Task: estimate the r2SCAN meta-GGA result for a (130)-oriented surface of cesium copper zirconium sulfide CsCuZrS$_{3}$ [Cmcm].
Answer: surface energy σ 0.4 J m⁻²

Task: estimate the r2SCAN+rVV10 result for PbAlSbO$_{6}$ [P312].
Answer: ΔH$_{f}$ -1.7 eV atom⁻¹

Q: What does r2SCAN+rVV10 give for the (110) surface of TlInCl2 [Fm-3m]?
A: The surface energy σ is 0.3 J m⁻².

Q: What does r2SCAN+rVV10 give for the sodium tin phosphide NaSnP [R3m]?
A: The ρ is 3.75 g/cm^3, the energy relative to competing phases is 27 meV per atom and the energy of cohesion is 3.08 eV atom⁻¹.

Task: estimate the r2SCAN meta-GGA result for a (114)-oriented surface of Mg-Zr-Hg compound Mg$_{8}$ZrHg$_{7}$ [Pmm2] (remark: on the second side of (114), next to Zr).
Answer: kinetic barrier to dissociation of surface-bound H$_{2}$ with the r2SCAN meta-GGA 0.34 eV and r2SCAN TS energy for H$_{2}$ dissociation relative to the gas-phase molecule and clean surface -0.12 eV

Task: estimate the r2SCANh result for the sodium scandium selenide NaScSe$_{2}$ [R$\bar{3}$m].
Answer: net magnetic moment μ 0.0 μB per atom

Task: estimate the r2SCAN+rVV10 result for the magnesium tungsten nitride MgWN$_{2}$ [P6$_{3}$/mmc].
Answer: bulk modulus K 284 GPa

Q: What does r2SCAN meta-GGA give for OsSi2P4 [Cm]?
A: The net magnetic moment μ is 0.0 μB per atom.

Task: estimate the r2SCAN meta-GGA result for the osmium gallium germanide Os$_{3}$Ga$_{2}$Ge$_{3}$ [P$\bar{4}$n2].
Answer: ΔH$_{f}$ -0.1 eV atom⁻¹

Q: What does HSE06 hybrid DFT give for the lithium beryllium antimonide LiBeSb [P4/nmm]?
A: The theoretical bandgap is 1.1 eV.

Task: estimate the r2SCAN meta-GGA result for LaLu$_{2}$O$_{3}$N [Pnma].
Answer: theoretical minimum direct energy gap 2.10 eV

Task: estimate the r2SCAN meta-GGA result for LiTlHgZnS$_{4}$ [I$\bar{4}$].
Answer: ΔH$_{f}$ -0.7 eV atom⁻¹